crystal, symmetry, functional, remark, result
manganese disilicide, "I4/mmm, no. 139", SevenNet-0 (machine-learned potential), -, Voigt–Reuss–Hill shear modulus 83.36 GPa; E_Hill 224.9 GPa; elastic stiffness coefficient c11 272.1 GPa; elastic stiffness coefficient c12 206.4 GPa; elastic stiffness coefficient c13 189.5 GPa; elastic stiffness coefficient c33 636.4 GPa
In₇Mg₂, "P3̄1m, no. 162", PET-OMat-S (machine-learned potential), -, Voigt–Reuss–Hill shear modulus 8.62 GPa; E_Hill 23.86 GPa; elastic stiffness coefficient c11 41.94 GPa; elastic stiffness coefficient c12 26.63 GPa; elastic stiffness coefficient c13 28.32 GPa; elastic stiffness coefficient c33 67.87 GPa
Ni₆Pt₃Cu₅, "Cm, no. 8", EAM (force field), -, "Voigt–Reuss–Hill shear modulus 60.78 GPa; E_Hill 162.7 GPa; highest zone-center phonon frequency of the computed cell 299.2 cm⁻¹; Poisson's ratio (Voigt–Reuss–Hill average) 0.338; speed of sound (longitudinal, polycrystalline) 4.433 km/s; vt (polycrystal) 2.193 km/s"
Zn₂CuP₂O₈, "P1̄, no. 2", SevenNet-0 (machine-learned potential), -, "Voigt–Reuss–Hill shear modulus 35.18 GPa; E_Hill 91.72 GPa; Poisson's ratio (Voigt–Reuss–Hill average) 0.303; speed of sound (longitudinal, polycrystalline) 5.444 km/s; vt (polycrystal) 2.892 km/s; ΘD (elastic) 424.2 K"
Ir2Pt2Ni, C2/m, SevenNet-l3i5 (machine-learned potential), -, "Voigt–Reuss–Hill shear modulus 82.98 GPa; E_Hill 223.0 GPa; highest zone-center phonon frequency of the computed cell 247.3 cm⁻¹; E_mix (ref. Ir₄Ni and Pt₄Ni, both R3̄m) 42.06 meV per atom; Poisson's ratio (Voigt–Reuss–Hill average) 0.344; speed of sound (longitudinal, polycrystalline) 4.263 km/s"
Ga₂AlCd₃As₃Se₃, "Cm, no. 8", PET-OMat-S (machine-learned potential), -, "Voigt–Reuss–Hill shear modulus 25.13 GPa; E_Hill 64.71 GPa; highest zone-center phonon frequency of the computed cell 321.2 cm⁻¹; E_mix (ref. CdAlAsSe and CdGaAsSe, both R3m) 0.640 meV per atom; Poisson's ratio (Voigt–Reuss–Hill average) 0.288; speed of sound (longitudinal, polycrystalline) 4.089 km/s"
TlFrCl₃, "Fm3̄m, no. 225", PET-MAD-S 1.6+D3(BJ) (machine-learned potential), -, Voigt–Reuss–Hill shear modulus 9.72 GPa; E_Hill 25.99 GPa; elastic stiffness coefficient c11 50.30 GPa; elastic stiffness coefficient c12 14.62 GPa; elastic stiffness coefficient c44 6.32 GPa; Poisson's ratio (Voigt–Reuss–Hill average) 0.337
ordered Cd₀.₅Hg₀.₅S₀.₅Se₀.₅, "P3m1, no. 156", PET-OMAD-S (machine-learned potential), -, Voigt–Reuss–Hill shear modulus 14.26 GPa; E_Hill 39.30 GPa; elastic stiffness coefficient c11 73.38 GPa; elastic stiffness coefficient c12 47.22 GPa; elastic stiffness coefficient c13 39.12 GPa; elastic stiffness coefficient c33 85.13 GPa
Bi₃GaAl₂Cs₃H₃, "R3, no. 146", SevenNet-l3i5 (machine-learned potential), -, "Voigt–Reuss–Hill shear modulus 6.91 GPa; E_Hill 17.51 GPa; highest zone-center phonon frequency of the computed cell 1534 cm⁻¹; E_mix (ref. CsGaBiH and CsAlBiH, both P3m1) -1.007 meV per atom; Poisson's ratio (Voigt–Reuss–Hill average) 0.266; speed of sound (longitudinal, polycrystalline) 2.087 km/s"
Sc6Hf3TiN8, Cm, MACE-MPA-0 (machine-learned potential), -, "Voigt–Reuss–Hill shear modulus 83.53 GPa; E_Hill 213.9 GPa; highest zone-center phonon frequency of the computed cell 558.8 cm⁻¹; E_mix (ref. Sc₃Hf₂N₄ and Sc₃Ti₂N₄, both R3̄m) 2.163 meV per atom; Poisson's ratio (Voigt–Reuss–Hill average) 0.281; speed of sound (longitudinal, polycrystalline) 6.264 km/s"
Zn₆AuPd₃Ni₂, "I4mm, no. 107", SevenNet-0 (machine-learned potential), doubtful: it relaxed to a cell whose proportions differ from the given one's by over 8%, "Voigt–Reuss–Hill shear modulus 19.43 GPa; E_Hill 55.56 GPa; highest zone-center phonon frequency of the computed cell 205.5 cm⁻¹; E_mix (ref. NiAu₂Zn₃ and NiPd₂Zn₃, both P4/mmm) -4.515 meV per atom; Poisson's ratio (Voigt–Reuss–Hill average) 0.429; speed of sound (longitudinal, polycrystalline) 3.939 km/s"
MgRuRhSi, F-43m, SevenNet-l3i5 (machine-learned potential), -, Voigt–Reuss–Hill shear modulus 49.45 GPa; E_Hill 136.4 GPa; elastic stiffness coefficient c11 268.0 GPa; elastic stiffness coefficient c12 148.3 GPa; elastic stiffness coefficient c44 43.52 GPa; Poisson's ratio (Voigt–Reuss–Hill average) 0.379
PdCo₂Ti₂, "P4/mbm, no. 127", PET-OMat-S (machine-learned potential), -, Voigt–Reuss–Hill shear modulus 59.05 GPa; E_Hill 158.7 GPa; elastic stiffness coefficient c11 244.8 GPa; elastic stiffness coefficient c12 156.0 GPa; elastic stiffness coefficient c13 116.7 GPa; elastic stiffness coefficient c33 253.5 GPa
Ni₂Pd, "Immm, no. 71", EAM (force field), -, Voigt–Reuss–Hill shear modulus 50.90 GPa; E_Hill 137.0 GPa; Poisson's ratio (Voigt–Reuss–Hill average) 0.345
LaYMn2Al6, Fm-3m, PET-OMat-S (machine-learned potential), -, "Voigt–Reuss–Hill shear modulus 51.02 GPa; E_Hill 127.0 GPa; highest zone-center phonon frequency of the computed cell 499.4 cm⁻¹; E_mix (ref. LaMnAl₃ and YMnAl₃, both Pm3̄m) 3.021 meV per atom; Poisson's ratio (Voigt–Reuss–Hill average) 0.245; speed of sound (longitudinal, polycrystalline) 5.934 km/s"
PdSr₃Ba, "Cmc2₁, no. 36", PET-MAD-S 1.6 (machine-learned potential), -, "Voigt–Reuss–Hill shear modulus 8.59 GPa; E_Hill 21.92 GPa; Poisson's ratio (Voigt–Reuss–Hill average) 0.277; speed of sound (longitudinal, polycrystalline) 2.804 km/s; vt (polycrystal) 1.558 km/s; ΘD (elastic) 142.6 K"
Zn₃HgCd₂Te₆, "P31m, no. 157", MACE-MPA-0 (machine-learned potential), -, "Voigt–Reuss–Hill shear modulus 15.65 GPa; E_Hill 41.45 GPa; highest zone-center phonon frequency of the computed cell 155.6 cm⁻¹; E_mix (ref. CdZnTe₂ and HgZnTe₂, both P3m1) 0.263 meV per atom; Poisson's ratio (Voigt–Reuss–Hill average) 0.324; speed of sound (longitudinal, polycrystalline) 3.229 km/s"
Al₃CuMoNb, "P6₃mc, no. 186", PET-OMat-S (machine-learned potential), -, "Voigt–Reuss–Hill shear modulus 88.99 GPa; E_Hill 222.1 GPa; highest zone-center phonon frequency of the computed cell 536.3 cm⁻¹; E_mix (ref. Nb₂CuAl₃ and Mo₂CuAl₃, both P63/mmc) 1.683 meV per atom; Poisson's ratio (Voigt–Reuss–Hill average) 0.248; speed of sound (longitudinal, polycrystalline) 6.524 km/s"
Co₄RuZr₅, "P4/mmm, no. 123", MACE-MPA-0 (machine-learned potential), -, Voigt–Reuss–Hill shear modulus 40.16 GPa; E_Hill 109.7 GPa; elastic stiffness coefficient c11 216.9 GPa; elastic stiffness coefficient c12 102.9 GPa; elastic stiffness coefficient c13 98.50 GPa; elastic stiffness coefficient c33 192.8 GPa
CGe₃, "Pmmn, no. 59", MACE-MPA-0 (machine-learned potential), doubtful: it relaxed to a cell whose proportions differ from the given one's by over 8%, "Voigt–Reuss–Hill shear modulus 36.15 GPa; E_Hill 98.64 GPa; highest zone-center phonon frequency of the computed cell 513.1 cm⁻¹; Poisson's ratio (Voigt–Reuss–Hill average) 0.364; HV (empirical estimate) 5.458 GPa; speed of sound (longitudinal, polycrystalline) 5.477 km/s"
Zn₄Mg₂SSe₅, "P3m1, no. 156", DFT-PBEsol, -, Voigt–Reuss–Hill shear modulus 21.57 GPa; E_Hill 57.72 GPa; elastic stiffness coefficient c11 90.84 GPa; elastic stiffness coefficient c12 45.46 GPa
Ru₂YGeC, "Cmcm, no. 63", MACE-MPA-0 (machine-learned potential), -, Voigt–Reuss–Hill shear modulus 56.13 GPa; E_Hill 151.2 GPa; Poisson's ratio (Voigt–Reuss–Hill average) 0.347
Cu₂CaAs₂, "P3̄m1, no. 164", PET-OMAD-S (machine-learned potential), doubtful: the cell is unstable against strain in DFT, Voigt–Reuss–Hill shear modulus 25.02 GPa; E_Hill 67.27 GPa; elastic stiffness coefficient c11 108.5 GPa; elastic stiffness coefficient c12 51.84 GPa; elastic stiffness coefficient c13 57.23 GPa; elastic stiffness coefficient c33 98.58 GPa
Co₂Cr, "Cmcm, no. 63", MEAM (force field), -, "Voigt–Reuss–Hill shear modulus 50.86 GPa; E_Hill 140.5 GPa; Poisson's ratio (Voigt–Reuss–Hill average) 0.381; speed of sound (longitudinal, polycrystalline) 5.600 km/s; vt (polycrystal) 2.457 km/s; ΘD (elastic) 369.6 K"
Al₄Co₂Ru₃Nb, "P4mm, no. 99", MACE-MPA-0 (machine-learned potential), -, Voigt–Reuss–Hill shear modulus 98.92 GPa; E_Hill 252.5 GPa; elastic stiffness coefficient c11 309.4 GPa; elastic stiffness coefficient c12 119.6 GPa; elastic stiffness coefficient c13 134.0 GPa; elastic stiffness coefficient c33 301.1 GPa
strontium nickel molybdate, "Fm3̄m, no. 225", MACE-MPA-0 (machine-learned potential), -, Voigt–Reuss–Hill shear modulus 75.42 GPa; E_Hill 192.8 GPa; elastic stiffness coefficient c11 235.4 GPa; elastic stiffness coefficient c12 99.88 GPa; elastic stiffness coefficient c44 81.00 GPa; Poisson's ratio (Voigt–Reuss–Hill average) 0.278
PbMgSSe, "P6̄m2, no. 187", PET-OMat-S (machine-learned potential), -, Voigt–Reuss–Hill shear modulus 21.82 GPa; E_Hill 57.79 GPa; elastic stiffness coefficient c11 78.52 GPa; elastic stiffness coefficient c12 40.89 GPa; elastic stiffness coefficient c13 33.90 GPa; elastic stiffness coefficient c33 125.0 GPa
ordered MgGeSb₁.₅As₀.₅, "C2, no. 5", PET-OMat-S+D3(BJ) (machine-learned potential), -, "Voigt–Reuss–Hill shear modulus 18.89 GPa; E_Hill 49.66 GPa; highest zone-center phonon frequency of the computed cell 287.7 cm⁻¹; E_mix (ref. MgGeAs₂ and MgGeSb₂, both I4̄2d) 5.610 meV per atom; Poisson's ratio (Voigt–Reuss–Hill average) 0.315; speed of sound (longitudinal, polycrystalline) 3.943 km/s"
W₃Ta₄Ti₄, "C2/m, no. 12", EAM (force field), -, "Voigt–Reuss–Hill shear modulus 71.10 GPa; E_Hill 187.0 GPa; Poisson's ratio (Voigt–Reuss–Hill average) 0.315; speed of sound (longitudinal, polycrystalline) 4.538 km/s; vt (polycrystal) 2.359 km/s; ΘD (elastic) 303.7 K"
Fe₂TiTa₅, "P4̄m2, no. 115", EAM (force field), -, "Voigt–Reuss–Hill shear modulus 49.96 GPa; E_Hill 135.7 GPa; highest zone-center phonon frequency of the computed cell 372.6 cm⁻¹; E_mix (ref. Ta₃Fe and Ti₃Fe, both Pm3̄n) 42.9 meV per atom; Poisson's ratio (Voigt–Reuss–Hill average) 0.358; speed of sound (longitudinal, polycrystalline) 4.115 km/s"
Cd₆Mn, "Cmcm, no. 63", PET-OMat-S (machine-learned potential), -, "Voigt–Reuss–Hill shear modulus 18.38 GPa; E_Hill 49.81 GPa; highest zone-center phonon frequency of the computed cell 194.3 cm⁻¹; Poisson's ratio (Voigt–Reuss–Hill average) 0.355; speed of sound (longitudinal, polycrystalline) 3.158 km/s; vt (polycrystal) 1.498 km/s"
ordered Ba₁.₅Sr₁.₅TaN₃, "Pm, no. 6", PET-MAD-S 1.6+D3(BJ) (machine-learned potential), -, "Voigt–Reuss–Hill shear modulus 22.66 GPa; E_Hill 57.40 GPa; highest zone-center phonon frequency of the computed cell 764.1 cm⁻¹; Poisson's ratio (Voigt–Reuss–Hill average) 0.267; speed of sound (longitudinal, polycrystalline) 3.402 km/s; vt (polycrystal) 1.919 km/s"